Compound	Symmetry	Functional	Result	measured
NaCl-type ThC	-	PBE	density 10.59 g/cm³; cohesive energy 7.35 eV/atom; states at Fermi level 0.50 per eV per atom	density 10.65 g/cm³ (fcc), cohesive energy 7.35 eV per atom (cubic, atomization energy from thermochemical data at 298 K)
double perovskite Nd2MgTiO6	-	r2SCAN	density 6.36 g/cm³; energy above competing phases -26 meV/atom	-
K2 Mg1 O6 Se2	R-3m	r2SCAN	density 3.62 g/cm³; cohesive energy 4.04 eV/atom	-
C1 Hf2 O2	P-3m1	r2SCAN	density 11.42 g/cm³; energy above competing phases 166 meV/atom; cohesive energy 7.75 eV/atom	-
Zn4Ga	P-3m1	r2SCAN	density 7.38 g/cm³; energy above competing phases 47 meV/atom; cohesive energy 1.70 eV/atom; states at Fermi level 0.23 per eV per atom	-
Al1 Be2 Li1 Se4	Pc	r2SCAN	density 3.85 g/cm³; energy above competing phases 35 meV/atom; cohesive energy 3.93 eV/atom	-
Ca1 Co2 Si2	I4/mmm	PBE	density 4.73 g/cm³; energy above competing phases -40 meV/atom; cohesive energy 4.83 eV/atom; states at Fermi level 0.40 per eV per atom	-
Ga1 Rh2 Si1	P21/m	r2SCAN	density 8.91 g/cm³; energy above competing phases 63 meV/atom; cohesive energy 5.32 eV/atom; states at Fermi level 0.32 per eV per atom	-
Y3Sn	Pm-3m	PBE	density 5.67 g/cm³; cohesive energy 4.35 eV/atom; states at Fermi level 1.50 per eV per atom	-
orthorhombic BaZn2As2	-	r2SCAN+rVV10	density 6.09 g/cm³; energy above competing phases -121 meV/atom; cohesive energy 3.19 eV/atom	-
IF5	I4mm	vdW-DF-cx	density 3.26 g/cm³; energy above competing phases 23 meV/atom	IF5 (C2/c): density 3.75 g/cm³ (273 K)
Ba1 Ge2 Ni2	I4/mmm	r2SCAN	density 6.54 g/cm³; cohesive energy 4.31 eV/atom; states at Fermi level 0.52 per eV per atom	-
calcite-type AlBO3	R-3c	r2SCAN	density 3.60 g/cm³; energy above competing phases 1 meV/atom; cohesive energy 6.62 eV/atom	-
Br1 O2 Sb1 Zn1	Cmcm	r2SCAN+D4	density 4.43 g/cm³	-
Ag1 Ba1	Pnma	r2SCAN	density 5.63 g/cm³; energy above competing phases -21 meV/atom; cohesive energy 2.72 eV/atom; states at Fermi level 0.66 per eV per atom	density 5.68 g/cm³ (FeB type, X-ray diffraction)
Bi2 Mg2 Sr1	P-3m1	r2SCAN	density 5.74 g/cm³; energy above competing phases -107 meV/atom; cohesive energy 2.72 eV/atom	-
SrYO2Cl	Cmcm	r2SCAN+rVV10	density 4.04 g/cm³; cohesive energy 5.91 eV/atom	-
Hg3 Zr1	Pm-3m	r2SCAN	density 13.44 g/cm³; energy above competing phases 6 meV/atom; cohesive energy 1.88 eV/atom; states at Fermi level 0.81 per eV per atom	-
Br6 Cu2 Zr1	C2	r2SCAN+rVV10	density 4.86 g/cm³; energy above competing phases 24 meV/atom; cohesive energy 3.58 eV/atom	-
ThIr3B2	P6/mmm	LDA	density 17.07 g/cm³; states at Fermi level 0.37 per eV per atom	-
In1 N1 Sr2	Pmma	r2SCAN+rVV10	density 4.64 g/cm³; energy above competing phases 88 meV/atom; cohesive energy 3.45 eV/atom; states at Fermi level 0.34 per eV per atom	-
C1 Cl1 Y1	C2/m	r2SCAN+rVV10	density 3.82 g/cm³; energy above competing phases 17 meV/atom; cohesive energy 6.00 eV/atom; states at Fermi level 0.24 per eV per atom	-
Y2MgCu2	P4/mbm	r2SCAN	density 5.07 g/cm³; energy above competing phases -13 meV/atom; cohesive energy 3.78 eV/atom; states at Fermi level 1.07 per eV per atom	-
Al6 Ho1 Th1	P-6m2	r2SCAN	density 5.71 g/cm³; energy above competing phases 6 meV/atom; states at Fermi level 0.16 per eV per atom	-